Calculated properties

Q: What does HSE12 give for the (100) surface of TiTa (Cmmm) (6.9 Å film) (remark: doubtful: it includes the strain energy of another functional's geometry)?
A: The γ<sub>surf</sub> is 2.45 J/m^2.

Q: What does EAM (force field) give for the (100) surface of TiTa5 (P21/m) (10.7 Å film)?
A: The γ<sub>surf</sub> is 2.42 J/m^2.